Within DFT-r2SCAN, Ta2NiH2 (I4/mmm) is found to have a net spin moment of 0.00 μB/atom.
Cd12Si23C23 (P3m1) was studied in DFT-PBEsol, where its net spin moment equals 0.00 μB/atom.
K3Nb3W2O15 (Cmm2) was studied in DFT-r2SCAN, where its net spin moment equals 0.00 μB/atom.
Within r²SCAN+rVV10, K2Hg3Se4 (Pbcn) is found to have a net spin moment of 0.00 μB/atom.
TlWO3 (Pm-3m) was studied in DFT-r2SCAN, where its net spin moment equals 0.00 μB/atom.
Within r²SCAN+U, Ni3CoO6 (R3) is found to have a net spin moment of 0.30 μB/atom.
ordered K0.75Na1.25TiO3 (P1) was studied in r²SCAN+rVV10, where its net spin moment equals 0.00 μB/atom.
Sc2RuTe2 (I-42d) was studied in DFT-r2SCAN, where its net spin moment equals 0.00 μB/atom.
TbTe (Fm-3m) was studied in DFT-PBE (remark: 4f moments left out), where its net spin moment equals 0.00 μB/atom.
Within r²SCAN+rVV10, SrCdSiS4 (Ama2) is found to have a net spin moment of 0.00 μB/atom.
Within r²SCAN+rVV10, Li5InS2 (P4/nmm) is found to have a net spin moment of 0.00 μB/atom.
MgNb2O6 (P-3) was studied in DFT-r2SCAN, where its net spin moment equals 0.00 μB/atom.